Task: estimate the SevenNet-0 (machine-learned potential) result for Mg2Cd2SnSiO8 in Imm2.
Answer: bulk modulus 130 GPa

Task: estimate the PET-OMAD-S (machine-learned potential) result for In3NbN4 in Pm-3m, cubic.
Answer: bulk modulus 192 GPa

Q: What does MACE-MPA-0 (machine-learned potential) give for Pd6Si2Ge in P-6?
A: The bulk modulus is 161 GPa.

Task: estimate the PBE result for Al6N4AsP in Cm, monoclinic.
Answer: bulk modulus 133 GPa